[HSE06] monoclinic zirconia [No. 14], vacancy–Sc defect pair (Vac_O–Sc_Zr), charge +2, spin 1/2, on the O site with 3 Zr at a mean 2.09 Å, about C1 symmetry, nucleus: Zr with 7 O at 2.03 to 2.27 Å, 2.22 Å from the atom with the most spin (remark: the isotropic part lacks core polarization): axial ⁹¹Zr hyperfine coupling b (A∥ = a + 2b) = -0.46 MHz
[HSE06] HfZrO4 [Pc], La on Hf's site next to Ta on Hf's site, polar orthorhombic phase, Hf and Zr in alternate (001) planes, charge +1, spin 1/2, about C1 symmetry, nucleus: Zr with 7 O at 2.03 to 2.29 Å, 4.03 Å from the atom with the most spin (remark: a lower, rearranged state exists; the isotropic part lacks core polarization): axial ⁹¹Zr hyperfine coupling b (A∥ = a + 2b) = -5.39 MHz